Calculated properties

* model SiOCH: methylated a-SiO$_2$, 2.8 Si-CH$_3$ nm⁻², 1.4 OH nm⁻², diethyl disulfide adsorbed, lateral cell area: 1.45 nm²: transition-state theory on ωB97M-V//r2SCAN+rVV10 (remark: not checked against measurements; one patch of a glass that a learned potential made; the slab may have a lower form) Arrhenius E$_{des}$ for intact molecular desorption at 250 °C 0.68 eV, lg(k$_{des}$/s⁻¹), molecular desorption, T = 150 °C 8.9, lg(k$_{des}$/s⁻¹), molecular desorption, T = 250 °C 10.5, lg(k$_{des}$/s⁻¹), molecular desorption, T = 350 °C 11.5, lg(k$_{des}$/s⁻¹), molecular desorption, T = 450 °C 12.3